Computed values

## LiZnTi4O8 (space group F-43m)
r²SCAN results
remark: the magnetic order is undecided
magnetic moment: 0.17 μB per atom

## HfCoP (space group Pnma)
r2SCAN+rVV10 results
magnetic moment: 0.00 μB per atom

## PbGe₂O₆ (space group P3̄1m, #162)
r²SCAN results
magnetic moment: 0.00 μB per atom

## LaTh₃C₄ (space group Pm3̄m, #221)
r2SCAN+rVV10 results
magnetic moment: 0.00 μB per atom

## AgNiF₆ (space group P1̄, #2)
r2SCAN+U+rVV10 results
magnetic moment: 0.00 μB per atom

## La₄Cu₃Si₃HI (space group P3m1, #156)
r²SCAN results
remark: the magnetic order is undecided
magnetic moment: 0.06 μB per atom

## Sr₂Cu(BO₃)₂ (space group P2₁/c, #14)
r²SCAN results
remark: the magnetic order is undecided
magnetic moment: 0.09 μB per atom

## MgNiPt₄Zn₄ (space group Pm, #6)
r²SCAN results
magnetic moment: 0.00 μB per atom

## Ir2Pt2Cu (space group R-3m)
r²SCAN results
magnetic moment: 0.00 μB per atom

## Sr₂ThIr₈PbGe₂Si₆ (space group P4/mmm, #123)
r²SCAN results
magnetic moment: 0.00 μB per atom

## Ta4Nb4Ge3C6 (space group P-6m2)
r²SCAN results
magnetic moment: 0.00 μB per atom

## RaPdSi (space group P2₁3, #198)
PBEsol results
magnetic moment: 0.00 μB per atom

## Pd₇Se₄ (space group P2₁2₁2, #18)
HSE06 results
magnetic moment: 0.00 μB per atom

## Li₇MgScHf₆N₁₂ (space group C2, #5)
r²SCAN results
magnetic moment: 0.00 μB per atom

## Li₄₇TcO₂₄ (space group Pm, #6)
r²SCAN results
magnetic moment: 0.00 μB per atom

## C₆H₅O₃N (space group P2₁, #4)
r2SCAN+rVV10 results
magnetic moment: 0.00 μB per atom

## CaPt₈Cu₁₈Ag₄Zn (space group P4/mmm, #123)
r²SCAN results
magnetic moment: 0.00 μB per atom

## Sc₆In₂N₅ (space group P6₃/mmc, #194)
r²SCAN results
magnetic moment: 0.00 μB per atom

## TiPt₅Hg₂ (space group I4/mmm, #139)
r²SCAN results
magnetic moment: 0.00 μB per atom

## Na2La2Cd4As2Se3S2 (space group R3m)
r²SCAN results
magnetic moment: 0.00 μB per atom

## Ho₃Pt₂ (space group P4/mbm, #127)
r²SCAN results
remark: 4f moments left out
magnetic moment: 0.00 μB per atom

## Ni₃₀OsSi₉ (space group I4/m, #87)
r²SCAN results
remark: the magnetic order is undecided
magnetic moment: 0.08 μB per atom

## Mg₃Nb₆O₁₁ (space group P3̄m1, #164)
r2SCAN0 results
magnetic moment: 0.00 μB per atom

## rhodium dioxide (space group Pnma, #62)
r2SCAN+rVV10 results
magnetic moment: 0.00 μB per atom